Simulation summary

DFT-HSE06 run on LaBS3 [Pna21] finished: net spin moment = 0.00 μ_B/atom